Calculated properties

Within HSE06, the Fe_Ga-Be_i complex in wurtzite GaN (charge +2, spin 5/2, about Cs symmetry, nucleus: Ga with 4 N at 1.94 to 1.96 Å, 3.19 Å from the atom with the most spin, mean of 2 alike) (remark: the isotropic part lacks core polarization) is found to have a principal ⁶⁹Ga hyperfine value (smallest in size) of 4.92 MHz, a principal ⁶⁹Ga hyperfine value (middle in size) of 5.62 MHz and a principal ⁶⁹Ga hyperfine value (largest in size) of 8.61 MHz.